MoIrNiZn (I-4m2), on the lattice of TaIrNiZn; GGA-PBEsol; calculated energy gap 0.00 eV